The (110) surface of CaLaPdAu (space group F-43m) (5.1 Å film) was studied in HSE06 (remark: doubtful: it includes the strain energy of another functional's geometry), where its surface energy per unit area equals 0.68 J m-2.
the (001) InKS surface (space group Cmcm, #63) (15.0 Å thick film) was studied in PBEsol, where its surface energy per unit area equals 0.21 J m-2.
Within HSE06, the (010) Ge₆Mo₂W surface (space group Immm, #71) (4.1 Å thick film) (remark: doubtful: it includes the strain energy of another functional's geometry) is found to have a surface energy per unit area of 1.77 J m-2.
the (10-10) C₅NNb₆ surface (space group P-31m, #162) (9.2 Å thick film) was studied in PBEsol, where its surface energy per unit area equals 3.70 J m-2.
Within r2SCAN, the (110) surface of RhCu4Al5 (space group P4/m) (13.9 Å film) is found to have a surface energy per unit area of 1.67 J m-2.
the (11-20) AgPdS₄V₂ surface (space group P-3m1, #164) (6.2 Å thick film) was studied in r2SCAN, where its surface energy per unit area equals 1.06 J m-2.
the (010) N₅TiVZr₃ surface (space group Imm2, #44) (6.7 Å thick film) was studied in r2SCAN (remark: not the ground state), where its surface energy per unit area equals 1.56 J m-2.
Within optB88-vdW, the (11-20) HfNSc surface (space group P3m1, #156) (4.8 Å thick film) (remark: doubtful: it includes the strain energy of another functional's geometry) is found to have a surface energy per unit area of 2.08 J m-2.
Within PET-OMat-S (machine-learned potential), the (010) AlC₄Nb₂Ti surface (space group C2/m, #12) (4.6 Å thick film) is found to have a surface energy per unit area of 2.94 J m-2.
Within HSE06, the (100) surface of YAu2Ga2 (space group I4/mmm) (7.9 Å film) (remark: doubtful: it includes the strain energy of another functional's geometry) is found to have a surface energy per unit area of 1.15 J m-2.
Within r2SCAN+SOC, the (100) Ag₂Al₂Sr surface (space group I4/mmm, #139) (6.5 Å thick film) (remark: doubtful: it includes the strain energy of another functional's geometry) is found to have a surface energy per unit area of 0.91 J m-2.
The (110) surface of In2AsSb (space group Pmc21) (15.4 Å film) was studied in PBEsol, where its surface energy per unit area equals 0.44 J m-2.
The (110) surface of Rb4Hg2O (space group C2/m) (8.2 Å film) was studied in PBEsol, where its surface energy per unit area equals 0.15 J m-2.
Within HSE06, the (010) surface of BaCaZn (space group C2/m) (8.9 Å film) (remark: doubtful: it includes the strain energy of another functional's geometry) is found to have a surface energy per unit area of 0.41 J m-2.
The (010) surface of AgGaSTe (space group Cc) (12.7 Å film) was studied in MACE-MPA-0 (machine-learned potential), where its surface energy per unit area equals 0.23 J m-2.
The (100) surface of Rb4OBr2 (space group I4/mmm) (13.5 Å film) was studied in LDA (remark: doubtful: it includes the strain energy of another functional's geometry), where its surface energy per unit area equals 0.19 J m-2.
the (100) Ag₂Pd surface (space group Pnma, #62) (11.5 Å thick film) was studied in PBEsol, where its surface energy per unit area equals 1.41 J m-2.
the (100) Be₂GeP₄Sn surface (space group I-4, #82) (13.2 Å thick film) was studied in HSE06 (remark: doubtful: it includes the strain energy of another functional's geometry), where its surface energy per unit area equals 1.15 J m-2.
the (100) NiV surface (space group P4/nmm, #129) (8.8 Å thick film) was studied in MEAM (force field), where its surface energy per unit area equals 2.48 J m-2.
the (110) Au₄PtY₅ surface (space group P4/mmm, #123) (10.0 Å thick film) was studied in r2SCAN+SOC (remark: doubtful: it includes the strain energy of another functional's geometry), where its surface energy per unit area equals 1.08 J m-2.
the (100) Al₄LaNb₂ surface (space group I4/mmm, #139) (14.0 Å thick film) was studied in PBEsol, where its surface energy per unit area equals 1.68 J m-2.
The (010) surface of YC (space group C2/m) (7.0 Å film) was studied in HSE12s (remark: doubtful: it includes the strain energy of another functional's geometry), where its surface energy per unit area equals 1.43 J m-2.
Within rev-vdW-DF2, the (110) surface of ZrTiPdIn (space group P4mm) (8.5 Å film) (remark: doubtful: it includes the strain energy of another functional's geometry) is found to have a surface energy per unit area of 1.55 J m-2.
the (010) CuS₂Se₃Y₆ surface (space group C2/m, #12) (5.9 Å thick film) was studied in r2SCAN, where its surface energy per unit area equals 1.05 J m-2.
Within WC, the (100) LaPd₄Sn₂ surface (space group P4₂/mnm, #136) (8.0 Å thick film) (remark: doubtful: it includes the strain energy of another functional's geometry) is found to have a surface energy per unit area of 1.12 J m-2.
Within rev-vdW-DF2, the (110) AuCa₄Zn surface (space group P4/mmm, #123) (10.3 Å thick film) (remark: doubtful: it includes the strain energy of another functional's geometry) is found to have a surface energy per unit area of 0.66 J m-2.
The (110) surface of ScTiO (space group P4/nmm) (4.4 Å film) was studied in PBEsol, where its surface energy per unit area equals 1.40 J m-2.
The (100) surface of BaIn2Te4 (space group I422) (16.9 Å film) was studied in r2SCAN, where its surface energy per unit area equals 0.20 J m-2.
Within HSE06, the (001) CdF₄Rb₂ surface (space group I4/mmm, #139) (6.9 Å thick film) is found to have a surface energy per unit area of 0.19 J m-2.
Within PET-OMat-S (machine-learned potential), the (001) CoMo₅Nb₆ surface (space group Immm, #71) (6.7 Å thick film) is found to have a surface energy per unit area of 2.63 J m-2.
the (101) MgSc₄Y surface (space group P4/mmm, #123) (9.6 Å thick film) was studied in HSE06 (remark: doubtful: it includes the strain energy of another functional's geometry), where its surface energy per unit area equals 1.10 J m-2.
Within MACE-MPA-0 (machine-learned potential), the (0001) IrPt₃Sb₈ surface (space group R-3, #148) (3.7 Å thick film) is found to have a surface energy per unit area of 0.56 J m-2.